We ran r²SCAN on a Ga atom (bonded to 4 O; 3.30 Å from the defect) at interstitial H (charge -1; as a hydroxyl; nearest metals In at 2.5 Å, In at 2.5 Å, Zn at 2.9 Å, In at 2.9 Å and Zn at 3.0 Å) in amorphous In-Ga-Zn oxide (In:Ga:Zn = 2:1:3) (remark: such values missed their lab check; a learned potential made the glass; metals trap two of the electrons, and in HSE06 such forms are almost never as stable as charge +1; includes a lasting rearrangement of the glass; the sign means little, as η is near 1) and found that its ⁷¹Ga quadrupolar coupling constant C_Q is -12.8 MHz and its quadrupolar asymmetry is 0.92.
When As on Si's site next to F on C's site in 4H-SiC [P63mc] (4H polytype, charge +1, spin 1/2, on the hexagonal site of Si and the quasi-cubic site of C, about C1 symmetry, nucleus: Si with 4 C at 1.88 to 1.89 Å, 2.94 Å from the atom with the most spin) is calculated with r²SCAN on HSE06 geometries, the spin density integrated over the atom's Voronoi cell is 0.026 electrons.
When the reaction Ni(CH2CHCH2)2* → Ni(CH2CHCH2)(CH2CCH2)* + H* on Ni-terminated δ-Ni2Si(100) (axes b < a < c) is calculated with optB88-vdW//rev-vdW-DF2 (remark: this method puts whole depositions too far uphill), the ΔrE for separately adsorbed species is 0.41 eV.
When vanadium (V, which isn't a vacancy) on Ga's site in beta-Ga2O3 [C2/m] (charge +1, spin 1/2, on the Ga site with 6 O at a mean 2.00 Å, about Cs symmetry, nucleus: Ga with 4 O at 1.83 to 1.88 Å, 3.47 Å from the atom with the most spin, mean of 2 alike) is calculated with DD-PBE0 on HSE06 geometries (remark: the isotropic part lacks core polarization), the A_iso(⁶⁹Ga) is 4.57 MHz and the anisotropic part (A∥ − a_iso)/2 of the ⁶⁹Ga hyperfine interaction is 0.62 MHz.
When the Si-O pair (Si on Cu's site and interstitial O) in intermetallic CuAl2 [I4/mcm, #140] (θ structure, 96-site cell, d = 5.62 Å, no host atom neighbouring both, O with 4 Al neighbours) is calculated with RPBE on rescaled r²SCAN geometries (remark: not checked against measurements; the lone Si has another site of nearly the same energy), the binding energy Eb (positive values indicate an attractive interaction) is -0.041 eV.
We ran rev-vdW-DF2 on MoO2Cl2(ads) on clean Ni(100) (coverage 1.04 per nm², reacted: split into MoO2Cl (on Ni) and Cl (on Ni), 1 Mo-Cl bond opened) (remark: the same calculation in r2SCAN+rVV10 missed its lab check; other products may be lower) and found that its reactive adsorption energy from the gas (negative if exothermic) is -3.35 eV.
We ran r²SCAN ΔSCF on r²SCAN+rVV10 geometries on a C atom (in C5H7O2; bonded to O and 2 C; one of 2 alike) of the adsorbed product of the step Cu(acac)2 → Cu(acac)* + acac* on clean (111) surface of iridium (surface coverage 0.98 nm⁻²) (remark: not checked against measurements; the product may have lower forms) and found that its EB(C 1s) + Φ(adsorbate-free surface) − EB(C 1s of C bonded to 4 H in gas-phase CH4) is 0.33 eV, its carbon 1s chemical shift (initial-state part, relative to carbon bonded to 4 H in CH4 vapour, after adding the work function of the surface without adsorbates) is 5.22 eV and its final-state (FS) term of the C 1s CLS (ref. C bound to 4 H in CH4 gas, adsorbate-free surface WF added) is -4.89 eV.
We ran r²SCAN on an In atom (bonded to 5 O and 1 H; to 5 O without the defect; 2.40 Å from the defect) at an O vacancy holding one H (charge +1; as H on metal; the missing O was bonded to 4 In; nearest metals In at 2.1 Å, In at 2.2 Å, In at 2.2 Å, In at 2.4 Å and In at 3.8 Å) in amorphous In-Zn oxide (In:Zn = 5:1) (remark: not checked against measurements; a learned potential made the glass; includes a lasting rearrangement of the glass; without the cell's charged background, about 0.2 eV higher per unit of positive charge; with the core hole its sign may differ) and found that its initial-state In 1s binding energy relative to the average for indium in the defect-free film is 0.22 eV and its ΔEB(In 1s, initial state) with respect to the same site in the defect-free cell is 0.19 eV.
When the reaction Zn(CH3)2(g) → ZnCH3* + CH3* (dissociative adsorption; ZnCH3 goes to the Sb atom and CH3 to the In atom) at two bonded surface atoms (bare In and bare Sb) on clean InSb (110) facet (1.80 nm² simulation cell) is calculated with RPBE//r²SCAN+rVV10 (remark: not checked against measurements), the precursor-state adsorption energy before reaction (negative = bound) is 0.27 eV and the energy change on going from the separated reactants to the product is 0.00 eV.
When a defect pair of a substitutional Bi dopant and a substitutional S dopant in diamond-cubic Ge [Fd-3m, #227] (total magnetic moment 1 μB for q = 0 and 0 μB for q = -1) is calculated with HISS + one-dimensional multiphonon theory with HSE06 coupling (remark: it has rearranged away from the named sites; one charge is never the lowest (negative U); such values missed their lab check badly, and real capture can be far faster), the direct non-radiative multiphonon capture cross-section for electrons at 300 K, defect initially in charge state 0 is 4.6e-15 cm².
We ran HSE06 on r²SCAN geometries on an O vacancy holding one H (charge 0; as H on metal; the missing O was bonded to 1 In, 1 Ga and 1 Zn; nearest metals In at 2.0 Å, Zn at 2.2 Å, Ga at 2.4 Å, Zn at 3.1 Å and Zn at 3.2 Å) in amorphous 1:1:2 indium-gallium-zinc oxide (remark: not checked against measurements; a learned potential made the glass; it may ionize in a larger cell; this form is never the stable one in HSE06) and found that its RMS field spread σB of the whole In, Ga and H EPR hyperfine pattern about its center of gravity is 234.3 mT, its standard deviation of the full EPR spectrum due to In, Ga and H hyperfine splittings excluding the largest-contributing nucleus is 151.4 mT and its spin-density participation ratio normalised to a cell of about 160 atoms is 0.029.
When F on O's site next to Hf on Zr's site in monoclinic ZrO2 [P21/c] (charge 0, spin 1/2, on the O site with 3 Zr at a mean 2.09 Å, about C1 symmetry, nucleus: Zr with 7 O at 2.04 to 2.28 Å, 3.37 Å from the atom with the most spin) is calculated with r²SCAN on HSE06 geometries (remark: hardly checked against measurements for such a metal; much of the isotropic part may be the PAW potential's error; the isotropic part is numerically unsure by about 3 MHz; the orbital term is left out, and may be large; the isotropic part lacks core polarization; in a test radical the isotropic part was over 25% off the all-electron value), the ⁹¹Zr isotropic hyperfine coupling constant is 10.4 MHz.
When B on C's site next to S on C's site in C [Fd-3m] (charge +1, atom: B with 3 C at 1.56 Å and 1 S at 1.72 Å, part of the defect) is calculated with r²SCAN ΔSCF (remark: such values missed their lab check, which had only other elements; one k-point can split like atoms by about 0.3 eV), the B 1s core-level shift with respect to B_C in the -1 charge state is 3.09 eV, the initial-state term of ΔEB(B 1s) (reference: B on the C site, defect charge -1) is 3.14 eV and the final-state screening term in ΔEB(B 1s) relative to B_C(q = -1) is -0.05 eV.
We ran PBEsol ΔSCF on r²SCAN geometries on a defect pair of a Ta-for-Hf substitution and an Y-for-Zr substitution in ordered Hf0.5Zr0.5O2 [Pc, #7] (polar orthorhombic phase, Hf and Zr in alternate (001) planes, charge 0, atom: Y with 8 O at 2.19 to 3.05 Å, part of the defect) (remark: such values missed their lab check, which had only other elements) and found that its Y 3d core-level shift with respect to Y_Hf in the -1 charge state is 0.26 eV.
When the removal of one surface atom as AsF3(g) on initially bare GaAs(110), after adsorbing 5.9 F per nm² (1.35 nm² cell) is calculated with HSE06//r²SCAN+rVV10 (remark: not checked against measurements; a rebuilt layer, which a real surface needn't reach; an upper bound), the E_removal (easiest site found, any ligands from the surface) is 3.93 eV.
When the reaction Cu(Cp)* + O* → Cu(cyclo[CCHCHCHCH])* + OH* on Cu(111) is calculated with harmonic transition-state theory on rev-vdW-DF2 (remark: this method missed its lab check on barriers), the common logarithm of the rate constant of the forward reaction in s⁻¹ per site, at 200 °C and unit coverages is 3.3, the common logarithm of the rate constant of the forward reaction in s⁻¹ per site, at 300 °C and unit coverages is 4.9 and the common logarithm of the rate constant of the forward reaction in s⁻¹ per site, at 400 °C and unit coverages is 6.0.
We ran HSE06 on r²SCAN geometries on an O atom (bonded to 2 Ga and 1 Zn; 3.03 Å from the defect) at an O vacancy holding one H (charge +1; as H on metal; the missing O was bonded to 1 In, 1 Ga and 1 Zn; nearest metals Zn at 2.0 Å, Ga at 2.0 Å, In at 2.9 Å, Ga at 3.1 Å and Ga at 3.2 Å) in amorphous 1:2:1 indium-gallium-zinc oxide (remark: such values missed their lab check; a learned potential made the glass) and found that its ¹⁷O C_Q is 4.94 MHz.
When a Zn atom (bonded to 3 O; to 4 O without the defect; 2.57 Å from the defect) at an O vacancy (charge 0; the missing O was bonded to 1 Ga and 3 Zn; nearest metals Zn at 1.4 Å, Ga at 1.6 Å, Zn at 2.4 Å, Zn at 2.6 Å and Zn at 3.3 Å) in amorphous 1:3:6 indium-gallium-zinc oxide is calculated with LAK on r²SCAN geometries (remark: such values missed their lab check; a learned potential made the glass; includes a lasting rearrangement of the glass), the zinc-67 quadrupolar coupling C_Q is 37.6 MHz.
When a defect pair of a La-for-Hf substitution and Cu in an interstitial position in monoclinic HfO2 (total magnetic moment 1 μB for q = -1 and 0 μB for q = -2) is calculated with r²SCAN + one-dimensional multiphonon theory with HSE06 coupling (remark: one charge is never the lowest (negative U); such values missed their lab check badly, and real capture can be far faster), the direct non-radiative multiphonon capture cross-section for electrons at 300 K, defect initially in charge state -1 is 1.2e-16 cm².
We ran r²SCAN+rVV10 on the band of the O-H stretch of weakly hydrogen-bonded OH bonded to Si (one mode per cell) at the reacting site before the step Hf-O-H* + ZnEt2 → Hf-O-ZnEt* + C2H6 (earlier: HfCl4 binds at O-H and loses Cl as HCl, then H2O replaces the grafted group's Cl with OH, releasing HCl (three times)) on OH-terminated α-cristobalite SiO2(101) with 4.9 single Si-OH groups per nm² (slab model with a cell area of 1.6 nm²) (remark: such values missed their lab check in r2SCAN+rVV10) and found that its ω_harm is 3777 cm⁻¹ and its harmonic frequency of the deuterated isotopologue (D replacing H) is 2751 cm⁻¹.
When a defect pair of a Si-for-Y substitution and an O vacancy in C-type Y2O3 (charge 0, spin 1/2, on the Y site with 6 O at a mean 2.28 Å, about C1 symmetry, nucleus: O with 1 Si at 1.69 Å and 3 Y at 2.42 to 2.47 Å, 1.69 Å from the atom with the most spin) is calculated with HSE (remark: this charge is never the stable one), the net p-electron spin within the atom's projector augmented-wave sphere is 0.030 electrons.
We ran PBEsol at r²SCAN's lattice on a defect pair of a Si-for-As substitution and H in an interstitial position in cubic BAs [F-43m, #216] (charge 0, Cs symmetry, local vibrational mode: the 2nd highest of 9) and found that its ω_harm (64-site cell, 1 k-point) is 1212 cm⁻¹.
When 4-hydroxypent-3-en-2-one (acetylacetone enol) adsorbed on the bare TaC (100) facet (adsorbed without dissociation, 0.78/nm²) is calculated with vdW-DF2 (remark: the same calculation in r2SCAN+rVV10 missed its lab check), the adsorbate binding energy Eb (more negative = stronger binding) is -1.34 eV.
We ran DLPNO-CCSD(T)/CBS//B3LYP-D4 plus ωB97M-V/SMD solvation on the aqueous reaction H2O + Sn(OH)(OSnOH) → Sn(OH)2 + Sn(OH)2 (1 mol dm⁻³ in pure water, undissociated forms, no explicit solvent) (remark: checked against only a few measurements) and found that its free energy of reaction ΔGr (T = 25 °C) is -3.7 kJ/mol.
When a Zn atom (bonded to 4 O; to 5 O without the defect; 2.20 Å from the defect) at an O vacancy (charge 0; the missing O was bonded to 1 In, 1 Ga and 1 Zn; nearest metals Ga at 1.5 Å, In at 1.6 Å, Zn at 2.2 Å, Ga at 3.3 Å and Ga at 3.6 Å) in amorphous 1:4:1 indium-gallium-zinc oxide is calculated with r²SCAN (remark: such values missed their lab check; a learned potential made the glass), the zinc-67 quadrupolar coupling C_Q is -9.7 MHz and the quadrupolar asymmetry is 0.60.
When O-deficient, Ho-doped monoclinic ZrO2 (P21/c), 18.8% of cation sites holding Ho and 4.69% of O sites empty for charge neutrality (0 GPa, Zr26Ho6O61 quasirandom supercell, single configuration) is calculated with GGA-PBEsol (remark: not checked against measurements; the polar phase is strongly distorted; a more distorted form of the stress-free polar phase is lower), the total energy difference with respect to the polar Pca2_1 polymorph is -22.5 meV per formula unit.
When the reaction TiCl4* → TiCl3* + Cl* on Al-terminated γ-TiAl(110) precovered with 8.8 Cl per nm² (periodic surface cell of 1.37 square nanometres) is calculated with rev-vdW-DF2 (remark: this method missed its lab check on clean surfaces' barriers; the layer has a lower arrangement that the search missed; the surface itself rearranges; the layer rearranges into a higher form than its reference, and a lower one may exist; the search may have missed a lower arrangement of the layer; may include a further rebuilding of the surface; the layer is metastable; only an estimate, as no saddle converged; it binds differently on the clean surface), the transition-state energy relative to that on the clean surface, both referenced to the gas phase is 3.80 eV.
We ran transition-state theory on r²SCAN+rVV10 on one H atom on free-standing graphene with a 55-77 Stone-Wales defect (remark: not checked against measurements; bonds of the sheet break open; the atom probably desorbs more easily than it passes; rough, by a factor of ten or more; no tunnelling) and found that its decadic logarithm of the rate coefficient in s⁻¹ for surmounting the through-sheet barrier from the landing site at 25 °C is -36.1, its log10(A / s⁻¹) for passage through the sheet from the landing site at 25 °C is 13.0, its decadic logarithm of the rate coefficient in s⁻¹ for surmounting the through-sheet barrier from the landing site at 400 °C is -8.5 and its log10(A / s⁻¹) for passage through the sheet from the landing site at 400 °C is 13.2.
When the reaction AsH2* → AsH* + H* (decomposition of an adsorbed fragment; the group's H moves to a surface As atom that is three or more bonds from its site) at two bonded surface atoms (Al-AsH2 and As-H) on otherwise adsorbate-free AlAs(110) surface (1.36 nm² simulation cell) is calculated with transition-state theory on r²SCAN+rVV10 (remark: this method missed its lab check on barriers; a lower path may exist), the log10(k/s⁻¹) at 400 °C is 1.9, the log10(k/s⁻¹) at 550 °C is 3.8 and the log10(k/s⁻¹) at 700 °C is 5.1.
When a Si atom (in Cl4Si2; bonded to 3 Cl and Si) of the adsorbed product of the step O-H* + O-Si(SiCl3)Cl2* → (O)2Si(SiCl3)Cl* + HCl (earlier: Si2Cl6 binds at O-H and loses Cl as HCl; SiCl3 = trichlorosilyl) on Si(100)(2×1) with 0.5 ML OH and 0.5 ML H paired on each dimer, with OH confined to one side of the row (surface coverage 0.85 nm⁻²) is calculated with r²SCAN on r²SCAN+rVV10 geometries (remark: the surface is metastable, as it has a lower form; the product may have lower forms), the atoms-in-molecules (AIM) charge on Si in the ground state is 2.06 e, the final-state partial charge on Si from Bader analysis, including the charge of the core hole is 1.35 e and the increase in the adsorbate's Bader electron population with the core hole (an overestimate of the charge transfer) is 0.14.
When a C atom (in CH3Ga; bonded to 3 H and Ga) of reacted GaMe3 (split into CH3Ga (on N) and 2 × CH3 (on Si)) on bare β-Si3N4(10-10) (coverage 0.76 per nm²) is calculated with r²SCAN ΔSCF on r²SCAN+rVV10 geometries (remark: not checked against measurements; other products may be lower), the C 1s core-level shift (CLS) referenced to C with 3 H and one Ga as bonded neighbors in the free TMGa molecule is 1.00 eV, the initial-state term of the C 1s core-level shift versus C with 3 H and Ga neighbours in GaMe3 vapour is 2.13 eV and the screening (final-state) component of the C 1s XPS shift relative to C bonded to 3 H and Ga in free Ga(CH3)3 molecules is -1.13 eV.
We ran HSE on a Ba-for-Al substitution in ordered Ga0.25Al0.75P [P-43m, #215] (ordered alloy) (remark: a lower state may be missing; not checked against measurements) and found that its (1+/0) thermodynamic transition level above the valence band edge is 0.52 eV, its (1+/0) thermodynamic transition level below the conduction band edge is 1.79 eV, its (0/1-) thermodynamic transition level above the valence band edge is 1.05 eV and its (0/1-) thermodynamic transition level below the conduction band edge is 1.25 eV.